With optB88-vdW, we obtain for orthorhombic copper germanide a density of states within about 0.4 eV of the Fermi level of 0.255 states/eV per atom.
Calculations on WRhCo2 [Amm2] with r2SCAN yield a density of states within about 0.4 eV of the Fermi level of 0.596 states/eV per atom, a spin polarisation near the Fermi level of -2.28 % and a largest spin moment on one atom of 1.206 μB.
Calculations on a neutral vacancy on the gold sublattice in La2AuSb4 [P-4m2] (supercell size: 28 atoms) with PBEsol yield a density of states within about 0.4 eV of the Fermi level of 0.485 states/eV per atom.
With HSE06, we obtain for neutral interstitial carbon in Ca2La2Ru [P4/mmm] (supercell size: 30 atoms) a density of states within about 0.4 eV of the Fermi level of 0.688 states/eV per atom.
Calculations on a neutral vacancy on the silver sublattice in Ba2AgB2O6 [C2/m] (supercell size: 66 atoms) with r2SCAN yield a density of states within about 0.4 eV of the Fermi level of 0.107 states/eV per atom.
With r2SCAN, we obtain for a nickel substitutional on platinum (10-fold site) in MoPt2Si3 [Pmc2_1] (site fraction 1/8) a density of states within about 0.4 eV of the Fermi level of 0.221 states/eV per atom.
Calculations on a neutral germanium-on-nickel antisite (4-fold site) in Ca2AuNi3Ge4 [P-4m2] (supercell size: 30 atoms) with HSE06 yield a density of states within about 0.4 eV of the Fermi level of 0.324 states/eV per atom.
Calculations on a zinc substitutional on iridium (14-fold site) in Zr3Ir4 [R-3] (site fraction 1/16) with PBEsol yield a density of states within about 0.4 eV of the Fermi level of 0.643 states/eV per atom.
With r2SCAN, we obtain for a neutral iridium-on-manganese antisite in MnIr3 [I4/mmm] (supercell size: 32 atoms) a density of states within about 0.4 eV of the Fermi level of 0.822 states/eV per atom, a spin polarisation near the Fermi level of 2.43 %, a net spin moment of the cell of 3.001 μB and a largest spin moment on one atom of 3.587 μB.
With MS-B86bl, we obtain for LaNiIn [P31m] a density of states within about 0.4 eV of the Fermi level of 0.707 states/eV per atom.
With r2SCAN+SOC, we obtain for a neutral vacancy on the copper sublattice in Hf3Cu2Zn3 [P-62m] (supercell size: 24 atoms) a density of states within about 0.4 eV of the Fermi level of 0.760 states/eV per atom.
With LDA, we obtain for Cr substituting for Fe in Heusler FeCo2Ge [Fm-3m] (1 in 8) a density of states within about 0.4 eV of the Fermi level of 1.198 states/eV per atom, a spin polarisation near the Fermi level of -58.71 %, a net spin moment of the cell of 41.06 μB and a largest spin moment on one atom of 2.680 μB.
Calculations on Zn substituting for Ni (next to 4 B, 4 Fe and 7 Ni) in FeNi3B2 [C2] (5.56% Zn) with r2SCAN yield a density of states within about 0.4 eV of the Fermi level of 0.526 states/eV per atom, a spin polarisation near the Fermi level of -32.71 %, a net spin moment of the cell of 17.04 μB and a largest spin moment on one atom of 2.595 μB.
Calculations on a neutral vacancy on the carbon sublattice (site 1 of 3) in Nb6C5N [P-31m] (supercell size: 36 atoms) with r2SCAN yield a density of states within about 0.4 eV of the Fermi level of 0.413 states/eV per atom.
Calculations on a neutral vacancy on the nickel sublattice (14-fold site) in Pt2Ni3Al5 [P4/mmm] (supercell size: 40 atoms) with r2SCAN yield a density of states within about 0.4 eV of the Fermi level of 0.376 states/eV per atom.
With rev-vdW-DF2, we obtain for Nb3TaC3 [Cmcm] a density of states within about 0.4 eV of the Fermi level of 0.462 states/eV per atom.
Calculations on a neutral vacancy on the yttrium sublattice (14-fold site) in Y5Ag2In [I4/mcm] (supercell size: 32 atoms) with r2SCAN+D3(BJ)-ATM yield a density of states within about 0.4 eV of the Fermi level of 1.109 states/eV per atom.
With PBEsol, we obtain for WPd12 [Im-3] a density of states within about 0.4 eV of the Fermi level of 1.136 states/eV per atom.
With HSE06+D3(BJ), we obtain for TaMo3S4Se4 [Pm] a density of states within about 0.4 eV of the Fermi level of 0.202 states/eV per atom.
With PBEsol, we obtain for a manganese substitutional on titanium in L12 TiIr3 [Pm-3m] (site fraction 1/8) a density of states within about 0.4 eV of the Fermi level of 0.722 states/eV per atom, a spin polarisation near the Fermi level of 9.16 %, a net spin moment of the cell of 0.874 μB and a largest spin moment on one atom of 1.859 μB.
With r2SCAN+SOC, we obtain for a zirconium substitutional on hafnium in ScHfTe4 [P2/m] (site fraction 1/4) a density of states within about 0.4 eV of the Fermi level of 0.380 states/eV per atom.
With HISS, we obtain for a manganese substitutional on palladium in PdSe2 (palladium diselenide) [Pa-3] (site fraction 1/8) a density of states within about 0.4 eV of the Fermi level of 0.424 states/eV per atom.
Calculations on a cobalt substitutional on nickel in ZrNiInSe3 [Cmcm] (site fraction 1/6) with r2SCAN+rVV10 (remark: doubtful: the cells may differ in a second way, such as a distortion that only some of them made, so their differences needn't come from the stated change) yield a density of states within about 0.4 eV of the Fermi level of 0.346 states/eV per atom.
Calculations on a neutral Au-on-In antisite (site 1 of 2) in Zr4AuIn3 [P4/mmm] (32-atom cell) with r2SCAN+SOC yield a density of states within about 0.4 eV of the Fermi level of 0.676 states/eV per atom.
With HSEsol, we obtain for a neutral Ag-on-Ni antisite (site 1 of 3) in La2Ni4AgP3 [P-4m2] (30-atom cell) a density of states within about 0.4 eV of the Fermi level of 0.301 states/eV per atom.
Calculations on a neutral titanium-on-zinc antisite (next to 3 Ti and 8 Zn) in TiZn6 [R-3m] (supercell size: 28 atoms) with HSE06 yield a density of states within about 0.4 eV of the Fermi level of 0.362 states/eV per atom.
Calculations on Fe2Co2Pd3Ni [P2/m] with BEEF-vdW yield a density of states within about 0.4 eV of the Fermi level of 0.924 states/eV per atom, a spin polarisation near the Fermi level of -69.91 % and a largest spin moment on one atom of 2.890 μB.
With HISS, we obtain for the neutral selenium self-interstitial in Y5SiSe5 [P-1] (supercell size: 33 atoms) a density of states within about 0.4 eV of the Fermi level of 0.202 states/eV per atom.
Calculations on the neutral sulfur self-interstitial in Ba2S [P4/nmm] (supercell size: 24 atoms) with r2SCAN yield a density of states within about 0.4 eV of the Fermi level of 0.724 states/eV per atom.
Calculations on Nb2CSb [R-3m] with PBEsol yield a density of states within about 0.4 eV of the Fermi level of 0.636 states/eV per atom.
Calculations on Ti5VAu2 [P-4m2] with r2SCAN yield a density of states within about 0.4 eV of the Fermi level of 0.894 states/eV per atom.
With PBEsol, we obtain for MgYScAl [F-43m] a density of states within about 0.4 eV of the Fermi level of 0.655 states/eV per atom.